Computed values

- Ga12MgY4 (space group Im-3m, No. 229): r2SCAN+rVV10 volume 19.2 Å³ per atom
- WRu7 (space group P-6m2): r²SCAN share of the equilibrium shape on {0001} 13.8 %
- In2SbAs (space group P-4m2, No. 115), Pd interstitial: the study of a defect (r2SCAN+rVV10, against HSE06's band edges) defect's formation energy in mid-gap, under the growth that favours it 1.50 eV, interstitial's formation energy in mid-gap, from its element 0.60 eV
- ScSi3 (space group Cmcm, No. 63), (041)-oriented surface: r²SCAN surface energy 1.09 J/m²
- Cd2HgSeS2 (space group Imm2, No. 44): NEVPT2 energy of Co²⁺'s ⁴T1(F) band 0.702 eV, energy of Co²⁺'s ⁴T1(P) band 2.27 eV
- V7PdCa12O32 (space group P1, No. 1): r²SCAN bulk modulus 94 GPa
- Ru5MnHf6 (space group Immm, No. 71): r²SCAN bulk modulus 204 GPa
- sodium zirconium oxide (space group C2/c, No. 15), (131)-oriented surface: r²SCAN surface energy 0.72 J/m²
- BaMg2Ag9 (space group I41/amd): r²SCAN bulk modulus 67 GPa
- Sn3PdBa (space group I4mm, No. 107): r²SCAN calculated band gap 0.00 eV
- VZr16Pb15O48 (space group P1, No. 1): r²SCAN density 7.69 g/cm³, cohesive energy 6.14 eV/atom
- Ta7InO19 (space group P-6c2, No. 188): HSE energy of formation -2.79 eV per atom